First-principles data

Q: What does PBEsol give for atomic Ti adsorbed on the Si-terminated surface of (021)-oriented C49 TiSi2 (lowest-energy surface reconstruction found within the (1×1) cell) (remark: not checked against measurements; uses lower magnetic states in which it wasn't relaxed)?
A: The E_f^eff at 300 °C (relative to stoichiometric bulk) is 1.49 eV.